Computed values

With ωB97M-V//PBE0-D3(BJ), we obtain for the gas-phase reaction Al(N(CH3)2)2(CH3O) → AlH(N(CH3)2)2 + HCHO (remark: not checked against measurements) a molar reaction enthalpy at 298 K of 207.7 kJ mol⁻¹.